amorphous-phase InGaZnO$_{4}$, Zn atom (bonded to 5 O; 3.03 Å from the defect) at an O vacancy holding two H (charge +2; as one H on metal and a hydroxyl; the missing O was bonded to 3 In and 1 Zn; nearest metals Zn at 1.7 Å, In at 2.2 Å, In at 2.3 Å, In at 2.5 Å and Zn at 3.0 Å) by HSE06 on r²SCAN geometries (remark: such values missed their lab check; a learned potential made the glass) -> quadrupole coupling C_Q of ⁶⁷Zn 21.7 MHz